Relaxed structures from a DFT study of Bi on Cd's site in Mg3CdTe4 (P-43m)

They can include metastable forms and reference structures, such as a clean host or a free molecule. Learned potentials proposed many of the starting structures, and made any amorphous part.

A periodic cell (BiCd5Mg18Te24, net moment 1 μB), relaxed in DD-RSH-CAM:
48
Lattice="6.4584 -6.4584 6.4584 6.4584 -6.4584 -6.4584 6.4584 12.9167 0" pbc="T T T"
Te 8.015 -4.892 -4.89
Te 11.267 -1.636 -4.778
Te 8.071 1.621 -4.798
Te 11.128 4.668 -4.545
Mg 9.658 -6.373 -3.257
Mg 6.538 -3.251 -3.253
Mg 12.936 -3.213 -3.211
Mg 9.691 0.021 -3.203
Mg 6.49 3.257 -3.202
Mg 12.988 3.187 -3.115
Mg 9.653 6.533 -3.115
Te 1.874 -1.765 -1.796
Te 8.124 -8.04 -1.612
Te 4.874 -4.785 -1.607
Te 11.286 -4.796 -1.633
Te 8.111 -1.627 -1.622
Te 14.596 -1.633 -1.623
Te 11.292 1.622 -1.58
Te 4.843 1.704 -1.601
Te 8.093 4.841 -1.573
Cd 6.477 -6.437 0.02
Cd 12.923 -6.45 -0.027
Mg 9.711 -3.203 0.01
Mg 16.131 -3.245 0.049
Cd 6.486 0.038 -0.018
Cd 12.929 -0.04 0.014
Mg 9.715 3.25 0.035
Cd 6.414 6.45 0.031
Mg 9.668 -9.603 0.069
Mg 3.316 -3.239 0.079
Mg 3.192 3.203 0.083
Te 4.846 -1.555 1.65
Te 14.573 1.617 1.624
Te 8.074 8.113 1.623
Te 11.341 -8.08 1.652
Te 8.122 -4.794 1.651
Te 11.293 -1.631 1.673
Te 8.116 1.658 1.656
Te 11.309 4.847 1.667
Mg 9.802 -6.371 3.196
Mg 6.547 -3.106 3.189
Mg 9.721 0.041 3.247
Mg 12.942 3.212 3.213
Mg 9.671 6.481 3.209
Te 4.686 -4.57 4.645
Te 8.161 -1.603 4.849
Te 11.299 1.679 4.85
Bi 12.478 6.033 6.033

A periodic cell (BiCd5Mg18Te24, charge -1), relaxed in DD-RSH-CAM with forces of up to 0.15 eV/Å left:
48
Lattice="6.4584 -6.4584 6.4584 6.4584 -6.4584 -6.4584 6.4584 12.9167 0" pbc="T T T"
Te 8.036 -4.869 -4.854
Te 8.146 1.685 -4.865
Te 11.271 -1.623 -4.79
Te 11.123 4.658 -4.516
Mg 9.652 -6.341 -3.251
Mg 6.581 -3.237 -3.247
Mg 12.889 -3.227 -3.216
Mg 9.69 0.048 -3.234
Mg 6.515 3.243 -3.244
Mg 13.016 3.189 -3.143
Mg 9.662 6.561 -3.143
Te 11.11 -11.01 -1.798
Te 1.899 -1.794 -1.803
Te 8.156 -8.057 -1.608
Te 4.872 -4.751 -1.609
Te 11.298 -4.816 -1.599
Te 8.121 -1.581 -1.609
Te 14.507 -1.644 -1.628
Te 11.306 1.619 -1.601
Te 4.851 1.727 -1.611
Te 8.086 4.851 -1.607
Mg 16.263 -3.121 -0.074
Cd 6.485 -6.434 -0.031
Cd 12.968 -6.444 0.014
Mg 9.699 -3.207 -0.001
Cd 12.935 -0.001 0.049
Cd 6.467 0.055 -0.004
Mg 9.694 3.237 -0.027
Mg 9.667 -9.624 0.117
Mg 3.291 -3.241 0.107
Mg 3.182 3.191 0.116
Cd 6.469 6.462 0.064
Te 11.291 4.833 1.571
Te 11.352 -8.064 1.673
Te 8.111 -4.799 1.65
Te 4.846 -1.55 1.665
Te 11.285 -1.645 1.659
Te 8.115 1.671 1.658
Te 14.505 1.675 1.69
Te 8.143 8.05 1.687
Mg 9.787 -6.375 3.221
Mg 6.517 -3.135 3.209
Mg 9.697 0 3.234
Mg 12.82 3.332 3.327
Mg 9.793 6.361 3.333
Te 11.294 1.583 4.839
Te 8.15 -1.628 4.851
Bi 12.32 5.866 5.878

A periodic cell (BiCd5Mg18Te24, charge -2, net moment 1 μB), relaxed in DD-RSH-CAM:
48
Lattice="6.4584 -6.4584 6.4584 6.4584 -6.4584 -6.4584 6.4584 12.9167 0" pbc="T T T"
Te 8.081 -4.891 -4.937
Te 11.243 -1.594 -4.847
Te 10.995 4.096 -4.049
Mg 9.904 6.519 -3.365
Mg 9.662 -6.4 -3.313
Mg 6.612 -3.285 -3.3
Mg 9.707 0.122 -3.272
Mg 6.585 3.233 -3.218
Mg 13.21 3.012 -2.963
Te 11.295 -4.836 -1.66
Te 8.158 -1.589 -1.673
Te 14.468 -1.641 -1.709
Te 4.858 1.691 -1.677
Te 4.892 -4.755 -1.643
Te 8.119 4.943 -1.642
Te 8.204 -8.037 -1.546
Te 1.595 -1.494 -1.543
Te 11.344 1.505 -1.469
Mg 3.213 -3.144 -0.084
Mg 16.384 -2.918 -0.107
Cd 6.484 0.044 -0.063
Mg 9.729 3.303 -0.062
Mg 9.783 -9.718 0.043
Cd 6.459 -6.426 0.002
Cd 12.932 -6.449 0.027
Mg 9.733 -3.208 -0.039
Mg 3.204 3.195 0.025
Cd 6.441 6.497 0.002
Cd 12.972 -0.11 0.143
Bi 17.912 -0.299 0.253
Te 14.603 -4.743 1.509
Te 8.18 -4.817 1.614
Te 4.858 -1.574 1.57
Te 8.12 1.693 1.593
Te 11.324 4.819 1.646
Te 8.177 8.067 1.59
Te 11.345 -8.101 1.679
Te 11.27 -1.691 1.726
Te 14.56 1.663 1.67
Mg 6.566 -3.125 3.114
Mg 9.707 0.075 3.229
Mg 6.4 3.233 3.167
Mg 9.699 -6.512 3.287
Mg 13.026 3.331 3.31
Mg 9.736 6.439 3.261
Te 4.727 -4.545 4.536
Te 8.141 -1.589 4.807
Te 11.315 1.695 4.793

A periodic cell (BiCd5Mg18Te24, charge -3), relaxed in DD-RSH-CAM with forces of up to 0.15 eV/Å left:
48
Lattice="6.4584 -6.4584 6.4584 6.4584 -6.4584 -6.4584 6.4584 12.9167 0" pbc="T T T"
Te 8.264 1.684 -4.927
Te 7.965 -4.746 -4.849
Te 11.237 -1.679 -4.708
Te 10.638 4.636 -3.963
Mg 13.082 3.41 -3.616
Mg 9.57 -6.277 -3.273
Mg 6.638 3.26 -3.288
Mg 6.416 -3.194 -3.225
Mg 9.715 0.091 -3.177
Mg 9.511 6.829 -2.938
Te 8.08 -8.019 -1.677
Te 11.34 -4.806 -1.655
Te 11.452 1.653 -1.692
Te 4.857 1.783 -1.678
Te 14.714 -1.755 -1.553
Te 8.06 -1.544 -1.635
Te 11.403 -11.245 -1.539
Te 8.004 4.882 -1.491
Te 4.732 -4.535 -1.4
Mg 9.72 -9.647 -0.104
Mg 9.694 -3.193 -0.098
Cd 13.024 -0.029 -0.061
Mg 9.79 3.238 -0.111
Cd 12.841 6.503 -0.078
Cd 13.048 -6.434 -0.022
Mg 16.71 -3.066 0.002
Cd 6.371 0.051 -0.01
Mg 3.146 3.232 0.067
Cd 6.369 6.476 0.162
Mg 9.185 9.923 0.215
Bi 6.273 11.448 0.265
Te 8.042 -4.692 1.547
Te 11.323 -8.009 1.552
Te 11.363 -1.709 1.551
Te 4.694 -1.514 1.633
Te 8.144 1.647 1.569
Te 14.526 1.722 1.581
Te 11.309 4.801 1.625
Te 8.213 7.839 1.797
Mg 9.78 -6.246 3.06
Mg 9.702 -0.107 3.097
Mg 6.291 -3.195 3.198
Mg 6.572 3.24 3.254
Mg 12.894 3.241 3.293
Mg 9.905 6.403 3.438
Te 8.394 -8.153 4.385
Te 8.102 -1.666 4.727
Te 11.287 1.439 4.708

A periodic cell (BiCd5Mg18Te24, atomic moments summing to 0.6 μB), relaxed in r2SCAN+rVV10:
48
Lattice="6.4584 -6.4584 6.4584 6.4584 -6.4584 -6.4584 6.4584 12.9167 0" pbc="T T T"
Te 11.367 4.902 -4.9
Te 11.311 -1.617 -4.805
Te 8.111 1.635 -4.777
Te 8.244 -4.671 -4.542
Mg 12.834 3.252 -3.254
Mg 9.718 6.372 -3.257
Mg 12.881 -3.256 -3.201
Mg 9.686 -0.024 -3.204
Mg 6.437 3.212 -3.209
Mg 9.724 -6.534 -3.111
Mg 6.383 -3.185 -3.114
Te 17.492 1.768 -1.796
Te 11.288 -4.846 -1.564
Te 14.53 -1.703 -1.599
Te 8.079 -1.618 -1.576
Te 4.781 1.627 -1.617
Te 11.268 1.623 -1.62
Te 8.089 4.797 -1.631
Te 14.496 4.787 -1.603
Te 11.256 8.032 -1.606
Cd 12.968 -6.449 0.034
Mg 9.659 -3.25 0.035
Cd 6.449 0.042 0.016
Cd 12.89 -0.041 -0.02
Mg 9.665 3.202 0.012
Cd 6.455 6.449 -0.031
Cd 12.901 6.436 0.021
Mg 16.184 -3.203 0.082
Mg 3.242 3.243 0.05
Mg 16.057 3.241 0.084
Mg 9.707 9.601 0.073
Te 11.306 -8.104 1.617
Te 4.806 -1.61 1.618
Te 14.525 1.547 1.645
Te 8.026 8.076 1.648
Te 8.061 -4.85 1.665
Te 11.261 -1.654 1.653
Te 8.078 1.63 1.673
Te 11.257 4.798 1.65
Mg 9.701 -6.481 3.212
Mg 6.431 -3.212 3.215
Mg 9.651 -0.043 3.246
Mg 12.826 3.102 3.188
Mg 9.57 6.371 3.195
Te 14.685 4.566 4.647
Te 8.072 -1.677 4.854
Te 11.214 1.595 4.851
Bi 6.912 -6.012 6.011
